Calculated properties

Crystal	Symmetry	System	Theory	Remark	Result
Lu2Ba3O6	I4/mmm, no. 139	-	LAK	doubtful: the cell isn't fully relaxed	hole effective mass mh* harmonically averaged over directions 1.737 m_0
1T-hafnium disulphide	-	-	rev-vdW-DF2	-	hole effective mass mh* harmonically averaged over directions 0.708 m_0
BiBa2AsO6	Fm-3m, no. 225	-	r2SCAN	-	hole effective mass mh* harmonically averaged over directions 0.721 m_0; Hill-averaged shear modulus GH 71.41 GPa; polycrystalline Young's modulus (Hill) 183.6 GPa; νH 0.285; isotropic aggregate VP 5.631 km/s
thallium lead iodide	Pnma, no. 62	-	PBEsol	-	hole effective mass mh* harmonically averaged over directions 0.698 m_0
Na2H4InO4Br	P4/nmm	-	SCAN	-	hole effective mass mh* harmonically averaged over directions 1.563 m_0
Ga4BP5	R3m, no. 160	9 GPa	PBEsol	-	hole effective mass mh* harmonically averaged over directions 0.240 m_0
C6HCl2N3O6	C2, no. 5	1.5 GPa	r²SCAN+D3(BJ)	doubtful	hole effective mass mh* harmonically averaged over directions 4.074 m_0
InCoZrMg	F-43m, no. 216	with the lattice vectors of MgZrIrIn	r²SCAN+rVV10	-	hole effective mass mh* harmonically averaged over directions 1.047 m_0